DFT results

Calculations on an iron interstitial defect in baddeleyite (ZrO<sub>2</sub>) (Δμ<sub>i</sub> = 0 for all elements, relative to the elemental phases) with rev-vdW-DF2 with HSE06 band edges (remark: a lower state may be missing; not checked against measurements) yield a formation energy for E<sub>F</sub> in the middle of the band gap of 1.74 eV and a most stable charge state with the Fermi level at midgap of 2 e. Calculations on an O atom (bonded to 2 In and 2 Ga at 1.90 to 2.15 Å) in amorphous ternary oxide containing indium and gallium in a mole ratio of 1 to 1 (melt-quench model no. 2, without defects) with r2SCAN with semicore states (remark: such values missed their lab check; a learned potential made the glass) yield an oxygen-17 quadrupolar coupling C_Q of 1.71 MHz. Calculations on a free-standing 1.06 nm diameter [0001] nanowire of WC in P-6m2 (24 atoms per repeat, as W12C12) with DFT-r2SCAN (remark: magnetic here, unlike the bulk, perhaps spuriously; functionals differ widely on its moments) yield a max. site magnetic moment of 0.21 μ_B, a lowest site magnetic moment (largest moment taken as positive) of -0.20 μ_B and a net magnetic moment per 24-atom cell (sum of atomic moments) of 0.04 μ_B. With r2SCAN with HSE06 band edges, we obtain for In on Ga's site in alpha-Ga2O3 in R-3c an only stable charge state of 0.00 e. Calculations on nickel incorporated on the carbon sublattice in TaC in Fm-3m, cubic (element-rich limits at μ<sub>i</sub> = μ<sub>i</sub>(pure element) or where a vacancy formation energy reaches zero, other compounds neglected) with DFT-r2SCAN (remark: not checked against measurements) yield a dissolution energy of Ni from bulk Ni (Ta-rich) of 1.90 eV and a dissolution energy of Ni from bulk Ni (C-rich) of 2.53 eV. Calculations on polar orthorhombic (Pca21) ZrO<sub>2</sub> with Y on 6.25% of the cation sites and compensating vacancies on 1.56% of the O sites (unstressed, one Zr<sub>30</sub>Y<sub>2</sub>O<sub>63</sub> SQS, uniform polarization inversion, polar → tetragonal → reversed polar) with r2SCAN+rVV10 (remark: not checked against measurements) yield a polarisation switching barrier of 30.8 meV per formula unit and an E<sub>reversed</sub> − E<sub>initial</sub> (dopants fixed in place) of 14.2 meV per formula unit. Calculations on Si<sub>3</sub>N<sub>4</sub> in P6<sub>3</sub>/m, hexagonal (β-Si<sub>3</sub>N<sub>4</sub> prototype, balanced biaxial tensile strain in (11-20), Poisson relaxation allowed along the normal) with RPBE yield a mean in-plane Cauchy stress at a biaxial strain of 0.8% of 3.59 GPa, a mean in-plane Cauchy stress at a biaxial strain of 2% of 8.66 GPa, a mean in-plane Cauchy stress at a biaxial strain of 4% of 16.3 GPa, a mean in-plane Cauchy stress at a biaxial strain of 6% of 23.0 GPa, a mean in-plane Cauchy stress at a biaxial strain of 8% of 28.7 GPa and a mean in-plane Cauchy stress at a biaxial strain of 10% of 33.6 GPa. Calculations on Mo(110) under a methylated silica monolayer that faces it with 2 methyl groups and 2 hydroxyl groups per Si8O12 cell (a model of a low-k dielectric) with rev-vdW-DF2 (remark: not checked against measurements; an idealized interface) yield a work of adhesion of 0.217 J m⁻².